Simulation summary

| compound | symmetry | case | method | remark | result |
|---|---|---|---|---|---|
| chromium tin oxide (CrSnO$_{2}$) | #194 | substitutional lead on the tin site ($\mathrm{Pb_{Sn}}$), substituted fraction x = 1/8 | r2SCAN meta-GGA | - | substitutional energy 0.3 eV |
| Mg$_{5}$Pt$_{3}$ intermetallic | #2 | neutral magnesium vacancy defect ($\mathrm{Vac_{Mg}}$) (site 2 of 3), cell size N$_{atoms}$ = 32 | HISS | - | N(E) within ~0.4 eV of E$_{F}$ 0.278 states/eV per atom |
| yttrium iron boride (YFeB) | #129 | (100) facet, film thickness 12.3 Å | DFT (PBEsol) | - | mean nearest-neighbour (NN) spacing 2.232 Å; slab thickness between the outermost nuclei 10.53 Å; minimum interatomic distance 1.910 Å |
| chromium manganese zinc fluoride (Cr$_{2}$MnZnF$_{8}$) | #12 | - | r2SCAN meta-GGA | not the ground state | maximum atom-resolved spin moment 4.388 Bohr magnetons |
| stannite CZGeSe | - | substitutional antimony on the zinc site ($\mathrm{Sb_{Zn}}$), substituted fraction x = 1/4 | vdW-DF2 | - | substitutional energy 1.9 eV |
| Mn2Co8AlIn5 | P2/m | - | DFT (PBEsol) | - | net spin moment 0.6 μB per atom |
| barium lutetium gold telluride (BaLuAuTe$_{3}$) | #63 | - | r2SCAN meta-GGA | - | V/N 32 Å3/atom |
| Y2AuCuSi2 | P-6m2 | neutral Cu vacancy, 24-atom cell, from the pure elements | r2SCAN+SOC | - | ΔE$_{f}$ 1.3 eV |
| C$_{2}$N$_{3}$Nb$_{3}$Ta$_{2}$ | #156 | substitutional phosphorus on the carbon site ($\mathrm{P_{C}}$) (next to 6 Ta), substituted fraction x = 1/8 | DFT (PBEsol) | - | N(E) within ~0.4 eV of E$_{F}$ 0.432 states/eV per atom |
| Ag2AlGaSTe3 | P1 | - | PBE0 | - | calculated E$_{gap}$ 2.4 eV |
| Sr$_{2}$Ir intermetallic | - | (110) film, roughly 8 Å in thickness, outermost Ir sites occupied by Co | HSE06 hybrid DFT | - | N(E) within ~0.2 eV of E$_{F}$ 0.404 states/eV per atom; spin polarization near the Fermi level 8.92 %; maximum atom-resolved spin moment 2.087 Bohr magnetons |
| CdS$_{4}$Se$_{2}$Zn$_{5}$ | #6 | substitutional phosphorus on the selenium site ($\mathrm{P_{Se}}$) (site 1 of 2), substituted fraction x = 1/4 | r2SCAN meta-GGA | - | unit-cell edge length a 6.823 Å; b lattice parameter 3.860 Å; length of lattice vector c 9.673 Å; average distance from the dopant site to its 4 nearest neighbors 2.338 Å; lattice volume change on a per-atom basis -1.237 % |
| HfS$_{4}$Se$_{2}$Zr$_{2}$ | #164 | neutral antisite selenium on the sulfur sublattice ($\mathrm{Se_{S}}$) (next to 3 Zr), supercell size: 36 atoms, reference: pure elements | HSE06+D3(BJ) | doubtful: it includes the strain energy of another functional's geometry | ΔE$_{f}$ 0.5 eV |
| In2Ga2Se3Te | Pm | sheet, 2 layers | r2SCAN+D3(BJ)-ATM | doubtful | electron affinity χ 4.4 eV |
| La$_{2}$Pt$_{5}$Zn$_{5}$ intermetallic | #47 | neutral platinum vacancy defect ($\mathrm{Vac_{Pt}}$) (next to 4 Pt and 4 Zn), cell size N$_{atoms}$ = 24 | MGGAC | - | N(E) within ~0.4 eV of E$_{F}$ 0.448 states/eV per atom |
| zinc thioindate | - | neutral zinc vacancy defect ($\mathrm{Vac_{Zn}}$) in a sheet, supercell size: 28 atoms, reference: pure elements | DFT (PBEsol) | - | ΔE$_{f}$ 4.0 eV |
| iron rhodium silicide (FeRh$_{4}$Si$_{2}$) | #166 | (0001) facet, film thickness 13.3 Å | DFT (PBEsol) | - | calculated E$_{gap}$ 0.0 eV |
| Au$_{2}$Ag$_{3}$ intermetallic | - | (100) film, ca. 10 Å thick | HSE06 hybrid DFT | doubtful | N(E) within ~0.2 eV of E$_{F}$ 0.219 states/eV per atom |
| monoclinic BaBiO3 | C2/m | Ag substituting for Bi (site 1 of 2), 1 in 6 | r2SCAN meta-GGA | - | N(E) within ~0.4 eV of E$_{F}$ 0.102 states/eV per atom |
| Cd$_{3}$SSe$_{5}$Zn$_{3}$ | #156 | neutral cadmium vacancy defect ($\mathrm{Vac_{Cd}}$) (site 3 of 3), cell size N$_{atoms}$ = 36 | r2SCAN meta-GGA | - | mean outward relaxation of the nearest neighbours around the defect -0.227 Å; maximum host-atom displacement 0.291 Å |
| rocksaline MgN$_{2}$W | - | - | r2SCAN meta-GGA | - | V/N 10 Å3/atom |
| lacunar spinel GaS$_{8}$Ti$_{4}$ | - | - | SCAN+rVV10 | - | N(E) within ~0.4 eV of E$_{F}$ 0.636 states/eV per atom |
| antifluorite dimagnesium plumbide | - | - | TPSS | - | N(E) within ~0.4 eV of E$_{F}$ 0.163 states/eV per atom |
| Pd5Au2Sb | C2/m | neutral Sb vacancy, 32-atom cell, from the pure elements | HSE06 hybrid DFT | doubtful: it includes the strain energy of another functional's geometry | ΔE$_{f}$ 3.4 eV |